[PET-OMat-S (machine-learned potential)] hafnium tantalum vanadium carbide (Hf₂TaVC₄) [I4/mmm] (remark: without LO-TO splitting): highest optical phonon frequency at Γ = 708 cm⁻¹